Calculated properties

Formula	Symmetry	Method	Remark	Mean electron effective mass [m_e]
NaCsGeBr₆	F4̄3m, #216	PBEsol	doubtful: the gap is so narrow that the bands may be inverted	0.28